non-polar orthorhombic (Pbcn) HfO2 with Al on 6.25% of the cation sites and compensating vacancies on 1.56% of the O sites (clamped to the polar phase's (001) plane at -1% biaxial strain, in its own lowest orientation, one quasi-random Hf30Al2O63 cell) was studied in r2SCAN+rVV10, where its effective coordination number of Al equals 5.4, its mean bond length of Al equals 1.911 Å, its effective coordination number of Hf equals 5.8, its mean bond length of Hf equals 2.080 Å, its effective coordination number of O equals 2.9 and its mean bond length of O equals 2.068 Å. Within r2SCAN+rVV10, wurtzite AlN doped with 25% Sc on the cation sites ((0001) film, ε_xx = ε_yy = -1%, single SQS cell (Al₃₆Sc₁₂N₄₈)) is found to have an effective coordination number of Al of 4.0, a mean bond length of Al of 1.894 Å, an effective coordination number of Sc of 4.0, a mean bond length of Sc of 2.062 Å, an effective coordination number of N of 3.8 and a mean bond length of N of 1.922 Å. Within r2SCAN+rVV10, cubic (B1) Al₀.₇₅Sc₀.₂₅N with 18.8% Ca on the cation sublattice and 6.25% compensating vacancies on the N sublattice (fully relaxed Al₂₇Sc₁₂Ca₉N₄₅ supercell, one special quasi-random structure) is found to have an effective coordination number of Al of 4.4, a mean bond length of Al of 1.973 Å, an effective coordination number of Sc of 5.0, a mean bond length of Sc of 2.183 Å, an effective coordination number of Ca of 5.2 and a mean bond length of Ca of 2.393 Å. NaCl-type Al₀.₆₇Sc₀.₃₃N with Ge on 18.8% of cation sites, compensated by 6.25% cation-site vacancies (fully relaxed Al₂₀Sc₁₆Ge₉N₄₈ supercell, one special quasi-random structure) was studied in r2SCAN+rVV10, where its effective coordination number of Al equals 5.4, its mean bond length of Al equals 2.046 Å, its effective coordination number of Sc equals 5.7, its mean bond length of Sc equals 2.174 Å, its effective coordination number of Ge equals 4.9 and its mean bond length of Ge equals 1.982 Å. Within r2SCAN+rVV10, B-substituted AlN in the layered hexagonal phase, kept flat, with B at 8.33% cation-site occupancy (fully relaxed Al₄₄B₄N₄₈ supercell, one special quasi-random structure) is found to have an effective coordination number of Al of 4.3, a mean bond length of Al of 1.920 Å, an effective coordination number of B of 3.0, a mean bond length of B of 1.553 Å, an effective coordination number of N of 3.6 and a mean bond length of N of 1.839 Å. layered hexagonal phase of AlN containing beryllium at 4.17% and hafnium at 4.17% of the cation sites, constrained to stay flat (fully relaxed Al₄₄Be₂Hf₂N₄₈ supercell, one special quasi-random structure) was studied in r2SCAN+rVV10, where its effective coordination number of Al equals 4.6, its mean bond length of Al equals 1.944 Å, its effective coordination number of Be equals 3.8, its mean bond length of Be equals 1.871 Å, its effective coordination number of Hf equals 4.8 and its mean bond length of Hf equals 2.062 Å. wurtzite Al₀.₇₅Sc₀.₂₅N doped with 8.33% B on the cation sites ((0001) film, ε_xx = ε_yy = -1%, single SQS cell (Al₃₂Sc₁₂B₄N₄₈)) was studied in r2SCAN+rVV10, where its effective coordination number of Al equals 4.0, its mean bond length of Al equals 1.890 Å, its effective coordination number of B equals 2.9, its mean bond length of B equals 1.505 Å, its effective coordination number of Sc equals 3.9 and its mean bond length of Sc equals 2.063 Å. Within r2SCAN+rVV10, wurtzite Al₀.₇₅Sc₀.₂₅N doped with 8.33% Ga on the cation sites ((0001) film, ε_xx = ε_yy = -3%, single SQS cell (Al₃₂Sc₁₂Ga₄N₄₈)) is found to have an effective coordination number of Al of 4.0, a mean bond length of Al of 1.878 Å, an effective coordination number of Ga of 4.0, a mean bond length of Ga of 1.934 Å, an effective coordination number of Sc of 4.0 and a mean bond length of Sc of 2.046 Å. Al-doped tetragonal (P42/nmc) ZrO₂ with Al on 6.25% of cation sites and compensating vacancies on 1.56% of O sites (in-plane cell vectors of the polar phase's (001) plane scaled by +1% biaxial strain, own orientation of lowest energy, one special quasi-random Zr₃₀Al₂O₆₃ cell) was studied in r2SCAN+rVV10 (remark: the tetragonal cell is distorted, and is tetragonal only on average), where its effective coordination number of Al equals 4.0, its mean bond length of Al equals 1.808 Å, its effective coordination number of Zr equals 6.2, its mean bond length of Zr equals 2.135 Å, its effective coordination number of O equals 3.0 and its mean bond length of O equals 2.111 Å. Within r2SCAN+rVV10, cubic (zinc blende) Al₀.₆₇Sc₀.₃₃N with 12.5 cation% substitutional Zn and compensating N vacancies (4.17% of N sites) (fully relaxed Al₂₆Sc₁₆Zn₆N₄₆ supercell, one special quasi-random structure) is found to have an effective coordination number of Al of 3.9, a mean bond length of Al of 1.906 Å, an effective coordination number of Sc of 3.8, a mean bond length of Sc of 2.070 Å, an effective coordination number of Zn of 3.2 and a mean bond length of Zn of 1.963 Å. B-substituted Al₀.₆₇Sc₀.₃₃N in the layered hexagonal phase, kept flat, with B at 16.7% cation-site occupancy (film constrained in plane to the (0001) net of the wurtzite phase, equibiaxial strain -1%, alloy modeled by one Al₂₄Sc₁₆B₈N₄₈ SQS) was studied in r2SCAN+rVV10, where its effective coordination number of Al equals 3.5, its mean bond length of Al equals 1.854 Å, its effective coordination number of Sc equals 4.1, its mean bond length of Sc equals 2.059 Å, its effective coordination number of B equals 2.6 and its mean bond length of B equals 1.438 Å. Al-doped tetragonal (P42/nmc) Hf₀.₅Zr₀.₅O₂ with Al on 12.5% of cation sites and compensating vacancies on 3.12% of O sites (in-plane cell vectors of the polar phase's (001) plane scaled by 0% biaxial strain, own orientation of lowest energy, one special quasi-random Hf₁₄Zr₁₄Al₄O₆₂ cell) was studied in r2SCAN+rVV10 (remark: the tetragonal cell is distorted, and is tetragonal only on average), where its effective coordination number of Al equals 4.3, its mean bond length of Al equals 1.824 Å, its effective coordination number of Hf equals 6.4, its mean bond length of Hf equals 2.123 Å, its effective coordination number of Zr equals 6.7 and its mean bond length of Zr equals 2.150 Å.